Calculated properties

## Pt3Pd/a-ZrO2
r2SCAN results
remark: a learned potential made the glass
work function of the parted electrode: 5.15 eV
unrelaxed work of separation: 1.33 J/m²

## HfIr/a-Al2O3
r2SCAN results
remark: a learned potential made the glass
work function of the parted electrode: 3.49 eV
unrelaxed work of separation: 3.32 J/m²

## Y2Ti2O7 (100)/NaMgAs (001) heterojunction
r²SCAN+rVV10 with HSE06 band edges results
valence offset (film less substrate): -3.08 eV
conduction offset (film less substrate): -0.336 eV

## La4O4Se3 (110)/Si (110) heterojunction
r²SCAN+rVV10 with HSE06 band edges results
valence offset (film less substrate): -1.18 eV
conduction offset (film less substrate): -0.0717 eV